Calculated properties

[DFT-HSE06] tetragonal BO4W (I4_1/amd, tetragonal): theoretical minimum vertical gap between the valence and conduction bands = 2.49 eV
[DFT-HSE06] cubic F6KLuTl2 (Fm-3m, cubic): theoretical minimum vertical gap between the valence and conduction bands = 5.98 eV, mass density = 6.03 g/cm^3, signed distance to the hull of all other phases (positive above) = 38 meV/atom
[r²SCANh] monoclinic B13Li3N14 (Pc, monoclinic): theoretical minimum vertical gap between the valence and conduction bands = 3.97 eV, mass density = 2.06 g/cm^3, signed distance to the hull of all other phases (positive above) = 32 meV/atom
[r²SCAN+rVV10] NH4VCl3 (P-43m): theoretical minimum vertical gap between the valence and conduction bands = 2.12 eV
[DFT-HSE06] tetragonal Cs2GeHgPo4 (I-42m, tetragonal): theoretical minimum vertical gap between the valence and conduction bands = 1.15 eV
[DFT-HSE06] tetragonal F2KLi (P4/nmm, tetragonal): theoretical minimum vertical gap between the valence and conduction bands = 9.14 eV
[DFT-HSE06] triclinic Na3O12Te2V2 (P1, triclinic): theoretical minimum vertical gap between the valence and conduction bands = 2.04 eV
[DFT-r2SCAN] triclinic Ge3H4Mg2O10 (P1, triclinic): theoretical minimum vertical gap between the valence and conduction bands = 4.53 eV
[DFT-HSE06] tetragonal Cs2I7Tl3 (P4/mmm, tetragonal): theoretical minimum vertical gap between the valence and conduction bands = 2.22 eV
[DFT-HSE06] orthorhombic Na4P2S7 (Fmm2, orthorhombic): theoretical minimum vertical gap between the valence and conduction bands = 3.36 eV
[DFT-HSE06] trigonal copper aluminum disulfide (CuAlS2) (P3m1, trigonal): theoretical minimum vertical gap between the valence and conduction bands = 2.78 eV [measured: CuAlS2 (chalcopyrite, I-42d): band gap 3.5 eV]
[DFT-HSE06] Hf4O5N2 (Cm): theoretical minimum vertical gap between the valence and conduction bands = 4.41 eV, mass density = 8.85 g/cm^3